{"formula": "HoGa", "sg": "Cmcm", "xc": "r²SCAN", "remark": "4f levels left out", "calculated band gap [eV]": 0.0}
{"formula": "Hf2LaF11", "sg": "No. 72", "xc": "r²SCAN", "shear modulus G [GPa]": 45, "Young's modulus [GPa]": 116}
{"formula": "Ca2TaMoO6", "sg": "P21/c", "case": "(110) surface", "xc": "r2SCAN+U+rVV10", "specific surface energy [J m⁻²]": 1.7}
{"formula": "ordered Hf0.5Ti0.5Pd3", "sg": "No. 194", "case": "F at an interstitial site", "xc": "r²SCAN", "binding energy E_b of one inserted F atom [eV]": 1.00, "relaxation volume Ω_rel of an interstitial fluorine atom [Å^3]": 14.9, "net cell magnetic moment change ΔM for one added F atom [Bohr magnetons]": 0.00}
{"formula": "Ag2CoO5", "sg": "C2/c", "xc": "r²SCAN", "bulk modulus [GPa]": 111}
{"formula": "BeHgTe2", "sg": "No. 122", "xc": "HSE", "calculated lowest direct bandgap [eV]": 1.91, "calculated fundamental gap including spin–orbit effects [eV]": 1.59}
{"formula": "Ni2LiP2", "sg": "No. 139", "case": "(001) facet, non-spin-polarized", "xc": "r²SCAN", "specific surface energy [J m⁻²]": 1.0}
{"formula": "AgZn2InS4", "sg": "I-42m", "xc": "r²SCAN", "formation energy from the elements [eV atom⁻¹]": -0.8}
{"formula": "BiHoS3", "sg": "No. 62", "xc": "r2SCAN+rVV10", "shear modulus G [GPa]": 34, "Young's modulus [GPa]": 85}
{"formula": "BiLiO2", "sg": "No. 129", "case": "(001) facet", "xc": "r2SCAN+rVV10", "VBM depth below vacuum [eV]": 4.5}
{"formula": "La2I3Cl3", "sg": "Cm", "xc": "r2SCAN+rVV10", "calculated density [g/cm^3]": 5.04, "energy relative to the most stable decomposition products [meV per atom]": 43, "energy of cohesion [eV atom⁻¹]": 4.38}
{"formula": "UPr7N8", "sg": "No. 225", "case": "neutral N vacancy", "xc": "r2SCAN+rVV10", "remark": "4f moments left out", "change in total supercell magnetisation on introducing a vacancy [Bohr magnetons]": -1.14}